Computed values

amorphous Si3N4 with 4.3 NH2 and 4.3 NH per nm², reaction [CH3O3S]* + Ru(tmm)(CO)3 → [CH3O3S]Ru(tmm)(CO)2* + CO (Ru(tmm)(CO)3 = tricarbonyl(trimethylenemethane)ruthenium) at a full inhibitor layer of methanesulfonic acid (bound by MeSO3H + NH2* → CH3SO3* + NH3; 3.4 per nm²), less one molecule per cell,, 1.16 nm² cell; r2SCAN+rVV10 (remark: an unconfirmed saddle; one patch of a glass that a learned potential made; the slab has a lower form); TS bond length of the reacting Ru–O pair 2.65 Å; TS bond length of the reacting Ru–C pair 2.72 Å
LaZnSn (space group P63/mmc), relaxed using the r2SCAN functional; LAK + Boltzmann transport with a constant mean free path (remark: not checked against measurements); transverse orbital magnetoresistance Δρ/ρ at Bλ = 100 T nm (averaged over three axes) 1.4 %; transverse orbital magnetoresistance Δρ/ρ at Bλ = 1000 T nm (averaged over three axes) 71 %; longitudinal orbital magnetoresistance Δρ/ρ at Bℓ = 100 T nm, averaged over three axes 0.17 %; longitudinal orbital magnetoresistance Δρ/ρ at Bℓ = 1000 T nm, averaged over three axes 6.0 %
cubic Y2O3, vacancy–aluminum defect pair (v_Y–Al_Y), C1-symmetric defect with net charge -3; PBEsol at r2SCAN's lattice; mean separation of the defect's aluminum atom from 2 neighbouring oxygen atoms 1.808 Å
gas-phase reaction ZrCl4 + H2O2 → Zr(OOH)Cl3 + HCl; transition-state theory with Eckart tunneling on r2SCAN-D4//ωB97X-D3(BJ) (remark: the same calculation in ωB97M-V missed its lab check on rates); log10 of the bimolecular rate constant in cm³/(molecule·s) at 100 °C (high-pressure limit) -12.2; log10 of the bimolecular rate constant in cm³/(molecule·s) at 200 °C (high-pressure limit) -12.6; log10 of the bimolecular rate constant in cm³/(molecule·s) at 300 °C (high-pressure limit) -12.7; log10 of the bimolecular rate constant in cm³/(molecule·s) at 400 °C (high-pressure limit) -12.9
gas-phase reaction Al(CH3CH(CH2)CH3)2(N(CH3)2) → Al(CH3CH(CH2)CH3)(N(CH3)2)(CH3) + CH3CHCH2; ωB97M-V//PBE0-D3(BJ) (remark: this method missed its lab check on main-group barriers); enthalpy of activation at 298 K for a single step 177.2 kJ/mol
adsorbate layer of NH on TaSi2(10-12) with Si termination, surface cell area 1.53 nm²; rev-vdW-DF2 (remark: not checked against measurements; the surface itself rearranges; at best metastable in rev-vdW-DF2); average formation energy per adsorbate at a coverage of 16.4 nm⁻², relative to gas-phase NH3 and H2 -0.47 eV
amorphous HfF4, reaction HfBr* + F* + SiBr4(g) → HfBr2* + SiFBr3(g) at a top Hf atom (originally bonded to 6 F), 1.39 nm² cell; rev-vdW-DF2//r2SCAN+rVV10 (remark: not checked against measurements; one site of one small amorphous model); ΔE_uptake of the ligand -0.18 eV
amorphous In-Ga-Zn-O (In:Ga:Zn = 4:1:1), O atom (bonded to 3 In and 1 Zn at 2.01 to 2.23 Å), melt-quench model no. 3, without defects; r2SCAN with semicore states (remark: such values missed their lab check; a learned potential made the glass); C_Q(¹⁷O) 3.40 MHz